DFT results

With BEEF-vdW, we obtain for BaIr(11-20) surface [No. 194] (5.3 Å slab) an E_vac − EF of 2.16 eV.
With DFT (r2SCAN), we obtain for a (100) film of LaPdGe2Si (about 11 Å thick (on the ordered crystal's own axes)) an E_vac − EF of 3.93 eV.
Calculations on Ru₅Ir₄(100) surface [No. 139] (8.0 Å slab) with DFT (r2SCAN) yield an E_vac − EF of 4.43 eV.
Calculations on Hf₂S(10-11) surface [No. 194] (11.2 Å slab) with vdW-DF-cx yield an E_vac − EF of 3.77 eV.
Calculations on V₂Mo₂Al₃(0001) surface [No. 166] (12.3 Å slab) with hybrid DFT (HSE06) yield an E_vac − EF of 4.34 eV.
With r2SCAN+rVV10, we obtain for Ti₅Fe₄Ga(101) surface [No. 123] (8.6 Å slab) an E_vac − EF of 3.94 eV.
With hybrid DFT (HSE06), we obtain for Ir₅Rh₄(100) surface [No. 139] (4.0 Å slab) an E_vac − EF of 4.11 eV.
Calculations on Sc₅Ir₄Ga(110) surface [No. 123] (6.8 Å slab) with hybrid DFT (HSE06) yield an E_vac − EF of 4.25 eV.
Calculations on the (100) surface of Cu2InFeSe4 [I-42m] (14.1 Å film) with DFT (r2SCAN) yield an E_vac − EF of 5.21 eV.
With HSE12, we obtain for Co₄AgSe₈(001) surface [No. 216] (14.9 Å slab) an E_vac − EF of 5.95 eV.
With SCAN+rVV10, we obtain for NbRuNiAl(100) surface [No. 119] (8.0 Å slab) an E_vac − EF of 4.50 eV.
With SOGGA, we obtain for YFe₂GeP(100) surface [No. 107] (3.9 Å slab) an E_vac − EF of 4.11 eV.